When the band of the rock of CH3 bonded to N (mixed with the bend of NH bonded to C and Hf; the lower in wavenumber of 2 such; one mode per cell) at the reacting site after the step O-HfCl3* + MeNH2 → O-HfCl2(NHMe)* + HCl (earlier: HfCl4 binds at O-H and loses Cl as HCl) on α-cristobalite SiO2(101) with 4.9 single silanols per nm² (1.6 nm² cell) is calculated with DFT-PBEsol (remark: not checked against measurements; another conformer than in r2SCAN+rVV10; the product may have lower forms), the IR band intensity per simulation cell (electric field along the surface normal) is 30 km/mol.